First-principles data

We ran r2SCAN meta-GGA on TlRaAlF<sub>6</sub> in P4/nmm and found that its ΔE<sub>f</sub> is -3.56 eV atom⁻¹.